Computed values

r2SCAN+rVV10 gives bismoclite (bismuth oxychloride) a shear elastic modulus of 34 GPa and a tensile modulus of 87 GPa.
r²SCAN gives cubic Be4B6O12S (I-43m) a theoretical min. direct gap of 8.24 eV.
r2SCAN+DMFT at 600 K with no U on the anions gives orthorhombic NbMoO4 (Pbcn) (remark: as a metal, which may be false) a ratio of DMFT to DFT optical spectral weight up to 0.5 eV of 34 %, a T_vis of a 10 nm metal film from DMFT of 61 %, a DMFT solar absorptance of a flat metal surface of 66 %, a DMFT absorption coefficient at 633 nm of 30.9 per μm, a reflectivity at 633 nm (DMFT) of 34 % and an E_g (paramagnetic, DMFT optics) of 0.0 eV.
r²SCAN predicts that monoclinic CuAlTeSe (Cc) has an electronic contribution to the dielectric constant from r2SCAN of 7.88.
r2SCAN+rVV10 gives chalcopyrite AgInSe2 (I-42d) a shear elastic modulus of 12 GPa and a tensile modulus of 34 GPa.
r2SCAN+rVV10 predicts that trigonal Ga2PSe (P3m1) has a shear elastic modulus of 30 GPa and a tensile modulus of 74 GPa.
HSE06 gives B3 beryllium telluride an enthalpy of formation of -0.50 eV/atom.
r²SCAN gives monoclinic Cu2MgGeO4 (C2/m) (temperature: 300) a max. principal κ_L (300 K, BTE, r2SCAN) of 37.91 W/(m K), an isotropic average of the lattice thermal conductivity tensor at 300 K without isotopic disorder (phonon Boltzmann equation, r2SCAN meta-GGA) of 25.67 W/(m K), a four-phonon scattering rate of heat-carrying phonons normalized to their total rate at 300 K (Boltzmann equation, r2SCAN functional) of 12.3 %, a phonon MFP at 50% of cumulative κ_L at 300 K from the Boltzmann transport equation with r2SCAN of 92.6 nm, a r2SCAN-BTE κ_l ∥ a at 300 K of 37.22 W/(m K) and a κ_ph(300 K) parallel to b from the Peierls–Boltzmann equation at the r²SCAN level of 20.83 W/(m K).
HSE06 predicts that orthorhombic Y2TeS2 (Immm) has a theoretical min. direct gap of 2.84 eV.
r²SCAN gives the (103) surface of Ba4BiNSe (I4mm) (remark: may be polar) an E_surf of 0.55 J/m².
Boltzmann equation in PET-MAD, on a structure that the potential relaxed and DFT didn't gives orthorhombic Ba7Ru2O12 (P21212) (temperature: 300) a relative coherence contribution to the lattice thermal conductivity at 300 K (BTE, machine-learned potential) of 54.28 %, a fraction of the scattering of heat-carrying phonons arising from four-phonon (4ph) processes at 300 K in a Boltzmann transport calculation with a machine learning interatomic potential (MLIP) of 7.0 %, a cutoff MFP giving half of the total lattice thermal conductivity at 300 K by the BTE with a machine-learned force field of 3.5 nm, a lattice thermal conductivity κ_a at 300 K (Boltzmann transport, ML potential) of 0.69 W/(m K), a κ_L along b at 300 K (BTE, MLIP) of 0.76 W/(m K) and a phonon thermal conductivity along the c axis at 300 K from the BTE with an ML potential of 0.58 W/(m K).
r²SCAN gives tetragonal Ta2CN (P4/mmm) an average volume per atom of 10.9 Å3/atom.
PBEsol gives B2 LaMg (Pm-3m) a shear elastic modulus of 22 GPa and a tensile modulus of 55 GPa.
HSE06 gives Cu2ZnGeTeS3 (Cm) a theoretical bandgap of 1.22 eV.
r2SCAN+rVV10 predicts that a (10-1)-oriented surface of monoclinic In3AsSe3 (Cm) has an E_surf of 0.60 J/m².
PBEsol predicts that tetragonal TaMoN (P4/nmm) has a resistivity of a square wire of width 8 nm at 300 K, including spin-orbit coupling of 23.4 μΩ-cm.